DFT results

compound & space group & system & method & result \\
\hline
Li₂PdSn₂ & #164 & wavelength: 633, thickness: 10 & PBEsol & color coordinate b* 7; metric chroma (C*) 12; solar absorptance of a flat surface 36 %; T_vis (daylight, 10 nm thick film) 48 %; hyperbolic bandwidth 0.00 eV; reflectance difference between polarizations at 633 nm 0 points \\
Li₄Sr₃Bi₄ & #71 & - & r²SCAN+rVV10 & average volume per atom 27.3 A^3/atom \\